{"formula": "Sr3CoTaO7", "sg": "Aea2", "xc": "r2SCAN+U", "computed band gap [eV]": 1.5}
{"formula": "Ba2AgAu6Si", "sg": "R-3m", "xc": "DFT (r2SCAN)", "remark": "metallic, and in good metals electrons carry most of the heat", "bulk over shear modulus": 3.86, "longitudinal sound speed [km/s]": 2.99, "transverse sound speed [km/s]": 1.31, "mean sound speed [km/s]": 1.48, "Debye temperature [K]": 151, "minimum lattice thermal conductivity [W/(m K)]": 0.37}
{"formula": "Sr3PbCl8", "sg": "I4/mmm, #139", "xc": "r2SCAN+rVV10", "mean Bader basin volume (Sr) [Å³]": 18.6, "mean Bader basin volume (Pb) [Å³]": 23.3, "mean Bader basin volume (Cl) [Å³]": 31.1}
{"formula": "K2SrNpO4", "sg": "P2/m, #10", "xc": "r2SCAN+U", "magnetic moment [μB/atom]": 0.4}
{"formula": "Zr5C4N", "sg": "R-3m, #166", "xc": "DFT (r2SCAN)", "mean Bader basin volume (Zr) [Å³]": 11.5, "mean Bader basin volume (C) [Å³]": 14.5, "mean Bader basin volume (N) [Å³]": 13.6}
{"formula": "Ca5Co3Si4O16", "sg": "P-1, #2", "xc": "r2SCAN+U", "formation energy [eV/atom]": -2.9}
{"formula": "Sc2FeNiC", "sg": "P4/mmm", "xc": "DFT (r2SCAN)", "formation energy [eV/atom]": -0.3}
{"formula": "Y2RuIn3", "sg": "P63/mmc, #194", "xc": "DFT (r2SCAN)", "volume [Å³/atom]": 22}
{"formula": "Pa3IBr7", "sg": "P3m1, #156", "xc": "r2SCAN+rVV10", "electron density of states mass [m_e]": 15, "effective density of conduction states at 300 K [per cm³]": 1.4e+21, "distance to the next conduction band of its spin [eV]": 0.00, "distance to the conduction bottom of the other spin [eV]": 0.10, "hole mass [m_e]": 2.9, "hole density of states mass [m_e]": 3.0}
{"formula": "ordered PdSn0.5Si0.5", "sg": "P21/m, #11", "xc": "DFT (r2SCAN)", "electrons per atom (filled shells, Pd 4d)": 9.3, "band centre from the Fermi level (filled shells, Pd 4d) [eV]": -4.09, "electrons per atom (filled shells, Sn 5s)": 1.5, "band centre from the Fermi level (filled shells, Sn 5s) [eV]": -7.62, "electrons per atom (filled shells, Sn 5p)": 2.5, "band centre from the Fermi level (filled shells, Sn 5p) [eV]": -3.62}
{"formula": "ScCo5", "sg": "F-43m, #216", "xc": "DFT (r2SCAN)", "interband ε2 (0.5 eV)": 41, "interband ε2 (0.75 eV)": 64, "interband ε2 (1 eV)": 66, "interband ε2 (1.25 eV)": 40, "interband ε2 (1.5 eV)": 40, "interband ε2 (2 eV)": 24}
{"formula": "SrLu2O4", "sg": "Pnma, #62", "xc": "GW (G₀W₀@r2SCAN)", "computed least direct gap [eV]": 6.07, "quasiparticle weight at valence top": 0.78, "quasiparticle weight at conduction bottom": 0.85, "computed band gap with spin-orbit coupling [eV]": 5.87, "computed least direct gap with spin-orbit coupling [eV]": 5.87}
{"formula": "Bi2MgMnO6", "sg": "P21/c", "xc": "r2SCAN+U", "quadrupole coupling size (Mg) [MHz]": 1.89, "highest NQR line (Mg) [MHz]": 0.518, "field gradient Vzz (Mn) [×10²¹ V/m²]": -0.71, "field gradient's asymmetry (Mn)": 0.74, "quadrupole coupling size (Mn) [MHz]": 5.67, "highest NQR line (Mn) [MHz]": 1.57}
{"formula": "CaPd2SnSb", "sg": "P4/nmm", "xc": "DFT (r2SCAN)", "formation energy [eV/atom]": -0.8}
{"formula": "C20H16N2", "sg": "P21, #4", "xc": "r2SCAN+rVV10", "electron density of states mass [m_e]": 3.3, "effective density of conduction states at 300 K [per cm³]": 1.5e+20, "distance to the next conduction band [eV]": 0.05, "hole mass [m_e]": 6.4, "hole density of states mass [m_e]": 5.4, "effective density of valence states at 300 K [per cm³]": 3.2e+20}
{"formula": "Tl2HfBr4Cl2", "sg": "C2/m, #12", "xc": "r2SCAN+rVV10", "field gradient Vzz (Tl) [×10²¹ V/m²]": -3.45, "field gradient's asymmetry (Tl)": 0.44, "field gradient Vzz (Hf) [×10²¹ V/m²]": -14.2, "field gradient's asymmetry (Hf)": 0.13, "quadrupole coupling size (Hf) [MHz]": 1156, "highest NQR line (Hf) [MHz]": 247}